DFT results

RPBE//rev-vdW-DF2 predicts that CH$_{3}$C(C)CH(ads) → CH$_{3}$C(C)C(ads) + H(ads) on the Ru(0001) surface has an activation barrier from the adsorbed reactant of 0.70 eV.